Calculated properties

Compound & Space group & System & Theory & Result \\
\hline
Sr₂BiIrO₆(0001) surface & R-3 & outermost layer half a plane of Bi, subsurface Sr & r2SCAN & outer atoms move out from slab middle (Bi) -0.18 Å \\
niobium iron antimonide half-Heusler(110) surface & - & outermost layer NbFeSb, subsurface NbFeSb & r2SCAN & outer atoms move out from slab middle (Nb) -0.13 Å; outer atoms move out from slab middle (Fe) -0.17 Å; outer atoms move out from slab middle (Sb) 0.18 Å \\
AgAuS4 & P2/c & (110) surface, ending in S over S & r2SCAN & outer atoms move out from slab middle (S) 0.00 Å \\
Nb₃Al₂C(110) surface & P4₁32 & outermost layer 2 Nb, subsurface 2 Al & r2SCAN & outer atoms move out from slab middle (Nb) -0.20 Å \\
SrP₃(110) surface & C2/m & outermost layer Sr, subsurface P & r2SCAN & outer atoms move out from slab middle (Sr) -0.35 Å \\
LiNdTi₂O₆(100) surface & Pmc2₁ & outermost layer half a plane of LiO, subsurface O & r2SCAN & outer atoms move out from slab middle (Li) -0.48 Å; outer atoms move out from slab middle (O) 0.03 Å \\
Cu₂SiO₃(100) surface & Imm2 & outermost layer Cu₂SiO₃, subsurface Cu₂SiO₃ & r2SCAN & outer atoms move out from slab middle (Cu) -0.02 Å; outer atoms move out from slab middle (Si) -0.06 Å \\
BaNiPdO₄(101) surface & Imma & outermost layer half a plane of Ni, subsurface Ba & r2SCAN+U & outer atoms move out from slab middle (Ni) -0.71 Å \\